trigonal Fe₂ScBa₃O₉ in P3̄m1, neutral iron-site vacancy, supercell size: 30 atoms; HISS; cell spin magnetic moment: 12 μB; maximum spin magnetic moment on a single atom: 2.996 μB
orthorhombic Zn₆Sr₅ in Cmmm, neutral zinc-site vacancy (site 1 of 3), 33-atom simulation cell, Sr-rich chemical potentials; DFT (r2SCAN); defect formation enthalpy ΔHf: 0.31 eV
hexagonal VMo₃S₆Se₂ in P6̄m2, chlorine on the sulfur site (site 2 of 3), 1 of 18 replaced; rVV10; substitution energy E_sub: 0.97 eV
trigonal Pb₂NaRbAs₂ in P3m1; DFT (r2SCAN); lattice constant a: 4.294 angstrom; cell parameter along the c axis: 12.04 angstrom
monoclinic Cd₄MgSe₂Te₃ in Cm; MACE-MPA-0+D3(BJ) (machine-learned potential); volume per atom: 32.0 Å³/atom
rhombohedral InTlBr₃ in R3, aluminum on the thallium site (site 1 of 2), 1 of 6 replaced; hybrid DFT (HSE06); lattice constant a: 7.972 angstrom; cell parameter along the c axis: 20.60 angstrom; doped-site bond distance d_avg, averaged over the 6 nearest neighbours: 3.246 angstrom; lattice volume change on a per-atom basis: -0.618 %
orthorhombic CoZrSi in Pnma; DFT (PBEsol); volume per atom: 14.4 Å³/atom
BaMnNiP2 in I-4m2; DFT (r2SCAN); density of electronic states g(E) within roughly 0.4 eV on either side of the Fermi level: 0.518 states/eV per atom
tetragonal BiTi₂Zr₂Sb in I4mm, (100) slab, 6.0 Å thin film; DFT (r2SCAN); density of electronic states g(E) within roughly 0.2 eV on either side of the Fermi level: 1.347 states/eV per atom
cubic GaNiPdTi in F4̄3m, (110) slab, 4.2 Å thin film; DFT (PBEsol); density of electronic states g(E) within roughly 0.2 eV on either side of the Fermi level: 1.052 states/eV per atom
Ti in P6/mmm, Cr substituting for Ti (11-fold site), 1 in 36; DFT (PBEsol); substitution energy E_sub: 0.78 eV
hexagonal LiBC in P6₃/mmc, (112̄0) slab, 4.1 Å thin film; revTPSS; VBM depth below vacuum: 3.84 eV
orthorhombic Hg₂Cd₂MgTe₅ in F222, selenium on the tellurium site (next to 4 Hg), 1 of 15 replaced; DFT (r2SCAN); calculated maximum gap around the Fermi energy: 0.637 eV; calculated occupied-unoccupied gap: 0.637 eV
rhombohedral perovskite AlPrO₃; DFT (PBEsol); lattice constant a: 5.317 angstrom; cell parameter along the c axis: 12.84 angstrom; density: 6.845 g cm⁻³; average nearest-neighbor distance: 1.992 angstrom; shortest interatomic distance: 1.887 angstrom; vs measured: a = 5.334, c = 12.97 Å
NiIrO₄, thin film exposing the (010) face, film thickness ca. 12 Å, Miller indices {110} in the underlying tetragonal lattice, N substitution at the outermost O positions; DFT (PBEsol); work function Φ: 5.78 eV
tetragonal PtIr₃ in P4/mmm; AM05; density of electronic states g(E) within roughly 0.4 eV on either side of the Fermi level: 1.078 states/eV per atom
rhombohedral IrRbTe₂ in R3̄m, (112̄0) slab, 8.2 Å thin film; SCAN; electron affinity (EA): 2.96 eV
rhombohedral Ag₃Au₂ in R3̄m; r²SCAN+SOC; formation enthalpy: -0.05 eV/atom
trigonal Ti₃Hf₃Ge₂Si in P31m, neutral hafnium antisite on the titanium site, supercell size: 27 atoms; DFT (r2SCAN); mean radial displacement of the defect's first coordination shell (positive outward): 0.027 angstrom; max. displacement of host atoms: 0.059 angstrom
hexagonal Ni₂Fe in P6̄2m, neutral iron-site vacancy (site 1 of 2), 27-atom simulation cell, Fe-rich chemical potentials; hybrid DFT (HSE06) (remark: doubtful: it includes the strain energy of another functional's geometry); defect formation enthalpy ΔHf: 0.83 eV
trigonal AlFe₂ in P3̄m1; MEAM (force field); c44: 45.20 GPa; ν_VRH: 0.311; polycrystalline longitudinal elastic wave velocity vl: 5.865 km/s; polycrystalline transverse sound velocity: 3.073 km/s; Debye temperature (elastic): 442.5 K
hexagonal RuLa in P6₃/mmc, neutral oxygen in an interstitial position, 32-atom supercell, elemental reference states; hybrid DFT (HSE06) (remark: doubtful: it includes the strain energy of another functional's geometry); defect formation enthalpy ΔHf: -3.53 eV
hexagonal SnPtMg₂ in P6₃/mmc; DFT (LDA) (remark: doubtful: it includes the strain energy of another functional's geometry); formation enthalpy: -0.60 eV/atom
cubic IrSrSi in P2₁3, (001) slab, 9.7 Å thin film; HSEsol; density of electronic states g(E) within roughly 0.2 eV on either side of the Fermi level: 0.327 states/eV per atom